Calculations on the elementary step Mo(NH2)Cl* + H* → Mo(NH2)* + HCl* on β-Mo2N(001) with mixed Mo/N termination with harmonic transition-state theory on optB88-vdW//rev-vdW-DF2 (remark: the same calculation in rev-vdW-DF2 missed its lab check on barriers; the program warned about an electronic state; the saddle is only one stage's, and another may be higher; DFT didn't follow the whole path) yield a log10 of the forward rate constant in s⁻¹ at 200 °C, per site at unit coverages of -18.1, a log10 of the forward rate constant in s⁻¹ at 300 °C, per site at unit coverages of -12.5 and a log10 of the forward rate constant in s⁻¹ at 400 °C, per site at unit coverages of -8.6.

Calculations on PO* dissociation to O* and P* on the Rh(211) surface with harmonic transition-state theory on RPBE//rev-vdW-DF2 yield a log₁₀ of the forward rate constant kf (s⁻¹) at 200 °C of 1.4, a log₁₀ of the forward rate constant kf (s⁻¹) at 300 °C of 3.3, a log₁₀ of the forward rate constant kf (s⁻¹) at 400 °C of 4.7 and a log10(k_rev/s⁻¹) at 300 °C, per site at unit coverages of 2.4.

Calculations on CH3I(ads) → CH3(ads) + I(ads) on Ni-terminated δ-Ni2Si(100) (axes b < a < c) with harmonic transition-state theory on r2SCAN+rVV10//rev-vdW-DF2 (remark: the same calculation in rev-vdW-DF2 missed its lab check on barriers) yield a log₁₀ of the forward rate constant kf (s⁻¹) at 200 °C of 7.4, a log₁₀ of the forward rate constant kf (s⁻¹) at 300 °C of 8.3, a log₁₀ of the forward rate constant kf (s⁻¹) at 400 °C of 9.0, a log10(k_rev/s⁻¹) at 300 °C, per site at unit coverages of -3.2 and a log10 of the reaction probability per incident gas molecule at 300 °C of 0.0.

Calculations on the reaction NH* → H* + N* on Al/Sc-terminated Al3Sc(111) with harmonic transition-state theory on optB88-vdW//rev-vdW-DF2 (remark: the same calculation in rev-vdW-DF2 missed its lab check on barriers) yield a log₁₀ of the forward rate constant kf (s⁻¹) at 200 °C of -3.5, a log₁₀ of the forward rate constant kf (s⁻¹) at 300 °C of -0.6, a log₁₀ of the forward rate constant kf (s⁻¹) at 400 °C of 1.5 and a log10(k_rev/s⁻¹) at 300 °C, per site at unit coverages of 1.3.

Calculations on the MoSi2(10-11) surface reaction SiCl3N(CH3)2* → SiCl2N(CH3)2* + Cl* (hexagonal crystal structure, Si-terminated slab) with harmonic transition-state theory on optB88-vdW//rev-vdW-DF2 (remark: the same calculation in rev-vdW-DF2 missed its lab check on barriers; the saddle is mainly another motion than the bond's breaking) yield a log₁₀ of the forward rate constant kf (s⁻¹) at 200 °C of 3.2, a log₁₀ of the forward rate constant kf (s⁻¹) at 300 °C of 4.5, a log₁₀ of the forward rate constant kf (s⁻¹) at 400 °C of 5.5, a log10(k_rev/s⁻¹) at 300 °C, per site at unit coverages of -2.5 and a log10 of the reaction probability per incident gas molecule at 300 °C of -6.3.

Calculations on the reaction Ru(Me-amd)2(CO)2* → Ru(Me-amd)2(CO)* + CO* on Ru(0001) precovered with 5.0 H per nm² (1.59 nm² cell, Me-amd: N,N'-dimethylacetamidinate) with harmonic transition-state theory on optB88-vdW//rev-vdW-DF2 (remark: the same calculation in rev-vdW-DF2 missed its lab check on clean surfaces' barriers; the search may have missed a lower arrangement of the layer; may be too fast, as any rise to the separated fragments isn't counted) yield a log₁₀ of the forward rate constant kf (s⁻¹) at 200 °C of 6.3, a log₁₀ of the forward rate constant kf (s⁻¹) at 300 °C of 7.3, a log₁₀ of the forward rate constant kf (s⁻¹) at 400 °C of 8.1 and a log₁₀ of the reaction probability per gas-surface collision at 300 °C, without blocking by the layer of 0.0.

With harmonic transition-state theory on r2SCAN+rVV10//rev-vdW-DF2, we obtain for CHC* → CH* + C* on Si-terminated CoSi2(111) (remark: the same calculation in rev-vdW-DF2 missed its lab check on barriers) a log₁₀ of the forward rate constant kf (s⁻¹) at 200 °C of -7.6, a log₁₀ of the forward rate constant kf (s⁻¹) at 300 °C of -4.0 and a log₁₀ of the forward rate constant kf (s⁻¹) at 400 °C of -1.5.

Calculations on the reaction Al(N(CH3)2)3Cl* → Al(N(CH3)2)2Cl* + N(CH3)2* on Al-terminated γ-TiAl(110) with harmonic transition-state theory on r2SCAN+rVV10//rev-vdW-DF2 (remark: the same calculation in rev-vdW-DF2 missed its lab check on barriers; the slab's lower magnetic state isn't used) yield a log₁₀ of the forward rate constant kf (s⁻¹) at 200 °C of 6.8, a log₁₀ of the forward rate constant kf (s⁻¹) at 300 °C of 7.9, a log₁₀ of the forward rate constant kf (s⁻¹) at 400 °C of 8.7 and a log10(k_rev/s⁻¹) at 300 °C, per site at unit coverages of 2.1.

Calculations on the SiH2Cl(a) → SiH2(a) + Cl(a) step on the C49-TiSi2(021) slab terminated by Si (bulk cell with a < c < b) with harmonic transition-state theory on RPBE//rev-vdW-DF2 yield a log₁₀ of the forward rate constant kf (s⁻¹) at 200 °C of 3.8, a log₁₀ of the forward rate constant kf (s⁻¹) at 300 °C of 5.3, a log₁₀ of the forward rate constant kf (s⁻¹) at 400 °C of 6.3 and a log10(k_rev/s⁻¹) at 300 °C, per site at unit coverages of 4.6.

With harmonic transition-state theory on r2SCAN+rVV10//rev-vdW-DF2, we obtain for B2* → 2 B* on Al/Ir-terminated IrAl(110) (remark: the same calculation in rev-vdW-DF2 missed its lab check on barriers) a log₁₀ of the forward rate constant kf (s⁻¹) at 200 °C of 0.5, a log₁₀ of the forward rate constant kf (s⁻¹) at 300 °C of 2.8, a log₁₀ of the forward rate constant kf (s⁻¹) at 400 °C of 4.4 and a log10(k_rev/s⁻¹) at 300 °C, per site at unit coverages of -6.2.

Calculations on SiHCl3* → SiHCl2* + Cl* on the Si-terminated TaSi2(10-12) surface with harmonic transition-state theory on optB88-vdW//rev-vdW-DF2 (remark: the same calculation in rev-vdW-DF2 missed its lab check on barriers; a lower path, on which other bonds change too, may exist) yield a log₁₀ of the forward rate constant kf (s⁻¹) at 200 °C of 6.5, a log₁₀ of the forward rate constant kf (s⁻¹) at 300 °C of 7.4, a log₁₀ of the forward rate constant kf (s⁻¹) at 400 °C of 8.1, a log10(k_rev/s⁻¹) at 300 °C, per site at unit coverages of 0.9 and a log10 of the reaction probability per incident gas molecule at 300 °C of -4.4.

Calculations on the elementary step CH3CH2I* + * → CH2CH2I* + H* on Cu(111) with harmonic transition-state theory on r2SCAN+rVV10//rev-vdW-DF2 (remark: the same calculation in rev-vdW-DF2 missed its lab check on barriers; a reactant or product has no intact minimum) yield a log₁₀ of the forward rate constant kf (s⁻¹) at 200 °C of -5.2, a log₁₀ of the forward rate constant kf (s⁻¹) at 300 °C of -2.1, a log₁₀ of the forward rate constant kf (s⁻¹) at 400 °C of 0.1 and a log10 of the reaction probability per incident gas molecule at 300 °C of -10.8.

With harmonic transition-state theory on r2SCAN+rVV10//rev-vdW-DF2, we obtain for the Langmuir–Hinshelwood step Al(CH3CH(CH2)CH3)2* + TaI5* → Al(CH3CH(CH2)CH3)2I* + TaI4* on the Al-terminated Al3Ta(110) slab (remark: the same calculation in rev-vdW-DF2 missed its lab check on barriers; close to its periodic image, so may depend on the cell's size; a lower minimum lies just before the saddle) a log10 of the forward rate constant in s⁻¹ at 200 °C, per site at unit coverages of 13.0, a log10 of the forward rate constant in s⁻¹ at 300 °C, per site at unit coverages of 13.1 and a log10 of the forward rate constant in s⁻¹ at 400 °C, per site at unit coverages of 12.9.

With harmonic transition-state theory on optB88-vdW//rev-vdW-DF2, we obtain for the HCl(a) → Cl(a) + H(a) dissociation step on the Si-terminated Mo3Si(110) facet (remark: the same calculation in rev-vdW-DF2 missed its lab check on barriers; the saddle is mainly another motion than the bond's breaking) a log₁₀ of the forward rate constant kf (s⁻¹) at 200 °C of 12.8, a log₁₀ of the forward rate constant kf (s⁻¹) at 300 °C of 12.8, a log₁₀ of the forward rate constant kf (s⁻¹) at 400 °C of 12.9, a log10(k_rev/s⁻¹) at 300 °C, per site at unit coverages of 6.8 and a log10 of the reaction probability per incident gas molecule at 300 °C of 0.0.

Calculations on the reaction NH3* → NH2* + H* on Si-terminated NiSi2(111) with harmonic transition-state theory on rev-vdW-DF2 (remark: this method missed its lab check on barriers) yield a log₁₀ of the forward rate constant kf (s⁻¹) at 200 °C of 4.8, a log₁₀ of the forward rate constant kf (s⁻¹) at 300 °C of 6.1, a log₁₀ of the forward rate constant kf (s⁻¹) at 400 °C of 6.9, a log10(k_rev/s⁻¹) at 300 °C, per site at unit coverages of 2.3 and a log10 of the reaction probability per incident gas molecule at 300 °C of -3.2.

Calculations on the dissociation step *CH2NH2 → *CH2 + *NH2 on the Al-terminated (001) facet of theta-phase CuAl2 with harmonic transition-state theory on RPBE//rev-vdW-DF2 yield a log₁₀ of the forward rate constant kf (s⁻¹) at 200 °C of 0.9, a log₁₀ of the forward rate constant kf (s⁻¹) at 300 °C of 3.2, a log₁₀ of the forward rate constant kf (s⁻¹) at 400 °C of 4.9 and a log10(k_rev/s⁻¹) at 300 °C, per site at unit coverages of -8.2.